First-principles data

Within B3LYP-D4/C-PCM with no outer waters, aqueous [Ga(C3H7NO2)(OH)(H2O)4]²⁺ (octahedral, singlet, ligand bound by 1 carboxyl O, protonated at amine N; ligand, in any protonation state: β-alaninate) is found to have a Ga–O(carboxyl) distance of 1.962 Å, a d(Ga–OH) of 1.880 Å, a shortest bond distance between gallium and an aqua ligand of 2.033 Å and a longest Ga–OH2 bond length of 2.059 Å.
HF-dosed SiO2 (0001) surface (α-quartz, initially 9.7 geminal Si-OH per nm²) after adsorption of 4.2 HF per nm² (1.44 nm² cell) was studied in rev-vdW-DF2//r²SCAN+rVV10 (remark: a rebuilt layer, which a real surface needn't reach), where its shift of the vacuum level from the unmodified surface, relative to the potential deep in the slab equals -0.49 eV.
Within rev-vdW-DF2//r²SCAN+rVV10, the etch step (*Si)2(*SiF)Si• + HCl(g) → (*Si)2(*SiF)SiCl + H(g) (the dangling bond taking Cl from HCl) on Si(100)-(2×1), with one F on each dimer atom (1.18 nm² cell) (remark: r2SCAN+rVV10 missed its lab check on barriers; semilocal DFT tends to lower or remove radicals' barriers) is found to have an Ea (from the adsorbed state) of 0.87 eV, a ΔE‡ measured from the separated reactants of 0.59 eV, a reverse barrier from the adsorbed products of 0.12 eV and a maximum energy increase from any state to any later state along the reaction path, counting desorption of 0.87 eV.
the reaction CCCC* → 2 C2* on Ir(211) was studied in RPBE//rev-vdW-DF2 (remark: not checked against measurements), where its reaction energy relative to isolated adsorbed species, without coadsorbate interactions equals -1.01 eV.
Within HSE, an N vacancy near the interface of pseudomorphic Al0.25Ga0.75N on GaN(0001) (6.1 Å into the Al0.25Ga0.75N from interface 1, the Ga face, (0001), of GaN against Al0.25Ga0.75N, at a site bonded to 1 Al + 3 Ga) (remark: one site in one model; one charge is only metastable; this method missed its lab check) is found to have an Et − Ev (0/-1), GaN of 3.31 eV, an energy from the 0/-1 defect transition level up to the GaN CBM of -0.10 eV, an Et − Ev (0/-1), Al0.25Ga0.75N of 3.47 eV and an energy from the 0/-1 defect transition level up to the Al0.25Ga0.75N CBM of 0.24 eV.
Within ωB97X-D3(BJ), an intermediate in the gas-phase ligand metathesis MoF6 + AlCl3 → MoClF5 + AlCl2F (singlet, with both the old and the new bonds) is found to have a scissile Mo–F bond distance of 2.14 Å, a Mo–F Mayer BO (bond cleaved in the reaction) of 0.37, a scissile Al–Cl bond distance of 2.23 Å, an Al–Cl Mayer BO (bond cleaved in the reaction) of 0.69, a r_Mo–Cl (bond formed during the reaction) of 2.59 Å and a Mayer bond order of the new Mo–Cl bond made by the reaction of 0.71.
The etch step CF4(g) → CF3 (on 1 O) + F (on 1 Hf) (CF4 breaking its C-F bond) on HfO2(-111) (monoclinic phase, bare surface) (1.31 nm² cell) was studied in ωB97M-V//r²SCAN+rVV10 (remark: not checked against measurements), where its E_ads before reaction (negative = bound) equals -0.42 eV and its E(product) − E(separated reactants) equals -2.24 eV.
Within GGA-PBEsol, Ti at the Σ17 (530)[001] symmetric tilt grain boundary in bcc Mo (one solute atom per 0.87 nm²) (remark: only its sign in r2SCAN was checked against measurements) is found to have a ΔW_sep per solute atom (Rice-Wang), solute at the most stable site of either fracture surface, negative for embrittlement of -0.41 eV.
Within HSE06 ΔSCF on r²SCAN+rVV10 geometries, a C atom (in C5H7O2, which has no bond to the surface; bonded to 3 H and C; one of 2 alike) of reacted acetylacetone (enol) (split into C5H7O2 (with no bond to the surface) and H (on N)) on β-Si3N4 (0001) facet functionalized with NH2 at 6.0/nm² and NH at 6.0/nm² (coverage 0.67 per nm²) (remark: not checked against measurements; other products may be lower) is found to have a C 1s core-level shift with respect to C bound to 3 H and one C in gas-phase acetylacetone, 1.49 Å from its non-hydrogen neighbour of -2.29 eV.
hafnium substituting for aluminum at the 180-degree domain wall on (10-10) in wurtzite AlN (the zigzag inversion boundary IDB*, charge +1, one defect per 185 Å² of wall, wall moving held flat) was studied in PBEsol on r²SCAN+rVV10 geometries (remark: not checked against measurements; uncorrected for its images' field, which can attract the wall), where its migration barrier for the domain-wall step through the defect, easier direction equals 5.130 eV, its activation energy for the domain wall to step through the defect (harder direction) equals 5.139 eV, its overall energy barrier for the domain wall to pass the defect, easier direction equals 5.625 eV and its overall energy barrier for the domain wall to pass the defect, harder direction equals 5.625 eV.
Within ωB97X-D3(BJ), gaseous CF3CH2OCF2CHF2⁺ (doublet, cation of: 1,1,2,2-tetrafluoroethyl 2,2,2-trifluoroethyl ether) is found to have a zero-point energy of 2.249 eV.
Zinc interstitial migration in titanium disilicide (space group Fddd) (axes a < b < c) was studied in r²SCAN, where its QTAIM charge of Zn in the ground-state configuration equals -0.87 e, its magnetic moment of Zn in the lowest-energy state equals 0.0 μ_B, its relaxation volume Ω_rel of the lowest-energy state equals 19.9 Å3, its closest Zn-Si contact in the lowest-energy structure equals 2.18 Å and its closest Zn-Ti contact in the lowest-energy structure equals 2.59 Å.